Relaxed structures from a DFT study of Pt on Ge's site in GeO2 (P42/mnm)

They can include metastable forms and reference structures, such as a clean host or a free molecule. Learned potentials proposed many of the starting structures, and made any amorphous part.

A periodic cell (Ge47O96Pt, charge +1, net moment 1 μB), relaxed in HSE06:
144
Lattice="0 8.8233 8.6103 8.8233 0 -8.6103 0 8.8233 -8.6103" pbc="T T T"
O 7.473 7.471 -14.348
O 5.267 7.973 -12.92
O 7.967 9.679 -12.909
Ge 8.821 4.409 -11.478
O 7.461 7.47 -11.478
Ge 4.437 8.848 -11.487
Ge 8.822 8.825 -11.476
O 5.767 10.179 -11.479
O 7.468 11.879 -11.479
Ge 8.799 13.21 -11.487
O 7.963 5.261 -10.045
Ge 6.618 6.613 -10.045
O 5.245 7.958 -10.045
O 3.547 9.657 -10.045
O 7.966 9.681 -10.045
Ge 6.617 11.029 -10.045
O 5.269 12.378 -10.045
O 7.99 14.1 -10.045
Ge 8.801 0.023 -8.576
O 7.468 3.056 -8.613
Ge 4.435 4.389 -8.576
Ge 8.821 4.409 -8.613
O 5.749 5.762 -8.611
O 7.461 7.47 -8.613
Ge 4.436 8.848 -8.604
Ge 8.822 8.825 -8.615
O 1.35 10.161 -8.611
O 5.767 10.179 -8.612
O 3.059 11.873 -8.613
O 7.468 11.879 -8.612
Ge 8.798 13.21 -8.604
O 5.774 14.588 -8.613
O 7.486 16.296 -8.611
O 3.07 7.482 -8.532
O 7.963 0.861 -7.159
Ge 6.617 2.206 -7.173
O 5.272 3.551 -7.159
O 3.562 5.261 -7.161
O 7.963 5.261 -7.181
Ge 6.616 6.618 -7.174
O 0.85 7.973 -7.161
O 5.267 7.973 -7.171
O 3.561 9.679 -7.171
O 7.967 9.679 -7.182
Ge 2.206 11.027 -7.174
Ge 6.617 11.029 -7.169
O 5.268 12.379 -7.182
O 7.968 14.085 -7.171
Ge 6.619 15.44 -7.174
Ge 2.206 6.618 -7.107
Ge 4.411 13.236 -5.757
O 5.764 1.353 -5.74
O 3.059 3.061 -5.738
O 7.47 3.059 -5.74
Ge 4.411 4.413 -5.724
Ge 8.818 4.406 -5.748
O 1.35 5.761 -5.71
O 5.762 5.764 -5.738
O 3.062 7.474 -5.71
O 7.473 7.471 -5.743
Ge 0.001 8.822 -5.724
Ge 4.417 8.829 -5.733
O 1.353 10.174 -5.738
O 5.765 10.176 -5.74
O 3.059 11.884 -5.743
O 7.471 11.882 -5.74
Ge 8.818 13.23 -5.733
O 5.762 14.588 -5.743
O 3.561 0.855 -4.31
Ge 6.618 2.206 -4.312
O 5.268 3.556 -4.299
O 3.559 5.264 -4.292
O 7.968 5.262 -4.31
Ge 2.206 6.617 -4.279
Ge 6.619 6.617 -4.307
O 0.853 7.97 -4.292
O 5.272 7.974 -4.3
O 3.562 9.684 -4.3
O 7.963 9.684 -4.321
Ge 2.205 11.031 -4.307
Ge 6.618 11.029 -4.307
O 0.85 12.38 -4.31
O 5.272 12.374 -4.321
O 3.562 14.085 -4.319
O 7.963 14.085 -4.3
Ge 6.616 15.441 -4.307
O 3.059 3.05 -2.868
Ge 4.413 4.41 -2.865
O 1.35 5.762 -2.86
O 5.774 5.764 -2.868
O 3.062 7.473 -2.86
O 7.486 7.473 -2.869
Ge 4.414 8.826 -2.868
Ge 8.8 8.846 -2.904
O 1.353 10.185 -2.868
O 5.767 10.179 -2.867
O 3.061 11.898 -2.869
O 7.468 11.88 -2.867
Ge 4.434 13.212 -2.904
O 1.341 14.576 -2.948
O 5.749 14.585 -2.869
O 3.07 16.305 -2.947
Ge 2.202 2.206 -1.435
O 0.849 3.551 -1.435
O 3.561 5.262 -1.435
Ge 2.206 6.617 -1.435
Ge 6.617 6.621 -1.435
O 0.851 7.973 -1.435
O 5.272 7.974 -1.435
O 3.563 9.684 -1.435
O 7.982 9.665 -1.435
Ge 2.21 11.029 -1.435
Ge 6.617 11.029 -1.435
O 0.865 12.401 -1.435
O 5.253 12.394 -1.435
O 3.558 14.089 -1.435
Pt 2.206 15.441 -1.435
O 0.854 16.793 -1.435
Ge 4.413 4.41 -0.005
O 1.35 5.762 -0.01
O 3.062 7.473 -0.01
Ge 4.414 8.825 -0.002
O 1.353 10.185 -0.002
O 5.767 10.179 -0.003
O 3.061 11.898 -0.001
O 1.342 14.577 0.077
O 0.85 3.551 1.43
O 3.559 5.264 1.422
Ge 2.206 6.617 1.408
O 0.853 7.971 1.422
O 5.272 7.974 1.43
O 3.562 9.684 1.43
Ge 2.206 11.031 1.437
O 0.85 12.38 1.439
O 1.349 5.761 2.84
O 3.062 7.474 2.84
Ge 0.001 8.822 2.854
Ge 4.417 8.829 2.863
O 1.353 10.174 2.867
Ge 2.205 6.617 4.237
O 0.85 7.974 4.291
Ge 2.206 11.027 4.303
O 0.85 12.375 4.31
O 1.35 10.16 5.741

A periodic cell (Ge47O96Pt), relaxed in HSE06:
144
Lattice="0 8.8233 8.6103 8.8233 0 -8.6103 0 8.8233 -8.6103" pbc="T T T"
O 7.472 7.471 -14.35
O 7.967 5.264 -12.913
Ge 6.617 6.619 -12.918
O 5.275 7.978 -12.926
O 7.967 9.679 -12.914
Ge 8.82 4.409 -11.48
O 7.466 7.474 -11.479
Ge 4.417 8.829 -11.489
Ge 8.822 8.825 -11.479
O 5.764 10.176 -11.48
O 7.47 11.882 -11.48
Ge 8.817 13.229 -11.489
O 7.967 5.264 -10.046
Ge 6.613 6.616 -10.046
O 5.249 7.96 -10.046
O 3.548 9.661 -10.046
O 7.967 9.68 -10.046
Ge 6.617 11.029 -10.046
O 5.267 12.379 -10.046
O 7.986 14.099 -10.046
Ge 8.81 0.013 -8.597
O 7.471 3.059 -8.61
Ge 4.424 4.399 -8.597
Ge 8.82 4.409 -8.613
O 5.765 5.761 -8.607
O 7.466 7.474 -8.614
Ge 4.417 8.829 -8.604
Ge 8.822 8.825 -8.614
O 5.764 10.176 -8.613
O 3.062 11.878 -8.614
O 7.47 11.882 -8.613
Ge 8.817 13.229 -8.604
O 5.768 14.585 -8.614
O 3.077 7.489 -8.516
O 7.963 0.86 -7.169
Ge 6.617 2.206 -7.176
O 5.271 3.552 -7.169
O 3.565 5.258 -7.163
O 7.967 5.264 -7.18
Ge 6.617 6.619 -7.175
O 0.846 7.978 -7.163
O 5.275 7.978 -7.167
O 3.566 9.687 -7.167
O 7.967 9.679 -7.179
Ge 2.207 11.029 -7.175
Ge 6.617 11.029 -7.174
O 5.267 12.379 -7.179
O 7.959 14.081 -7.167
Ge 6.617 15.439 -7.175
Ge 2.206 6.618 -7.126
O 5.765 1.354 -5.742
O 3.059 3.061 -5.74
O 7.47 3.058 -5.742
Ge 4.412 4.411 -5.735
Ge 8.819 4.408 -5.747
O 1.35 5.762 -5.714
O 5.763 5.764 -5.74
O 3.061 7.473 -5.714
O 7.472 7.471 -5.743
Ge -0.001 8.824 -5.735
Ge 4.416 8.828 -5.735
O 1.352 10.175 -5.74
O 5.765 10.177 -5.74
O 3.059 11.884 -5.743
O 7.47 11.882 -5.74
Ge 4.412 13.235 -5.748
Ge 8.819 13.231 -5.735
O 5.763 14.588 -5.743
O 3.566 0.864 -4.316
Ge 2.207 2.206 -4.307
Ge 6.617 2.206 -4.308
O 0.852 3.556 -4.303
O 5.267 3.556 -4.304
O 3.559 5.264 -4.297
O 7.959 5.257 -4.316
Ge 2.205 6.618 -4.287
Ge 6.617 6.616 -4.307
O 0.852 7.971 -4.298
O 5.267 7.971 -4.303
O 3.559 9.679 -4.303
O 7.963 9.683 -4.313
Ge 2.204 11.029 -4.307
Ge 6.617 11.029 -4.307
O 0.845 12.371 -4.316
O 5.271 12.375 -4.313
O 3.565 14.081 -4.319
O 1.334 14.569 -2.966
O 3.077 16.312 -2.966
O 3.062 3.055 -2.869
Ge 4.413 4.41 -2.869
O 1.351 5.763 -2.864
O 5.768 5.761 -2.869
O 3.06 7.473 -2.864
O 7.469 7.474 -2.876
Ge 4.414 8.826 -2.869
Ge 8.81 8.836 -2.886
O 1.349 10.18 -2.869
O 5.764 10.176 -2.872
O 3.062 11.881 -2.876
O 7.471 11.883 -2.872
Ge 4.424 13.222 -2.886
O 5.765 14.585 -2.876
Ge 2.204 2.202 -1.436
O 0.852 3.555 -1.436
O 3.559 5.264 -1.436
Ge 2.206 6.618 -1.436
Ge 6.621 6.619 -1.436
O 0.852 7.971 -1.436
O 5.268 7.971 -1.436
O 3.559 9.68 -1.436
O 7.963 9.684 -1.436
Ge 2.207 11.033 -1.436
Ge 6.617 11.029 -1.436
O 0.863 12.398 -1.436
O 5.271 12.375 -1.436
O 3.594 14.052 -1.436
Pt 2.205 15.441 -1.436
O 0.817 16.83 -1.436
O 1.349 1.354 0.003
Ge 4.413 4.41 -0.004
O 1.351 5.763 -0.009
O 3.06 7.473 -0.009
O 7.469 7.474 0.003
Ge 4.414 8.826 -0.003
O 1.349 10.18 -0.004
O 5.764 10.176 0
O 3.062 11.881 0.003
O 1.334 14.57 0.094
O 0.852 3.556 1.43
O 3.559 5.264 1.425
Ge 2.205 6.618 1.414
O 0.852 7.971 1.425
O 5.267 7.971 1.43
O 3.559 9.679 1.43
Ge 2.204 11.029 1.435
O 0.845 12.371 1.443
O 1.35 5.762 2.842
O 3.061 7.473 2.842
Ge -0.001 8.824 2.862
Ge 4.416 8.828 2.863
O 1.352 10.175 2.867
Ge 2.206 6.618 4.254
O 0.846 7.977 4.291
O 1.349 10.177 5.735
